Calculated properties

With DFT (PBE), we obtain for Li₃Ge (space group Fm3̄m) an elastic stiffness coefficient c44 of 41.14 GPa and a Poisson's ratio (Hill) of 0.198.
Calculations on Ba₂AuGaO₄ (space group P4/mmm) with SevenNet-0 (machine-learned potential) yield an elastic stiffness coefficient c44 of 32.29 GPa.
Calculations on Ru₉Pt (space group P6̄m2) with PET-MAD-S 1.6 (machine-learned potential) yield an elastic stiffness coefficient c44 of 117.8 GPa, a Poisson's ratio (Hill) of 0.275, a v_L (polycrystal) of 5.818 km/s, a speed of sound (shear waves, polycrystal) of 3.242 km/s and a θ_D^el of 449.1 K.
With MACE-MPA-0 (machine-learned potential), we obtain for Ga₄Al₃As₆P (space group I4̄m2) an elastic stiffness coefficient c44 of 48.93 GPa, a Poisson's ratio (Hill) of 0.292, a hardness (Vickers, empirical estimate) of 5.412 GPa, a v_L (polycrystal) of 5.318 km/s, a speed of sound (shear waves, polycrystal) of 2.882 km/s and a θ_D^el of 336.2 K.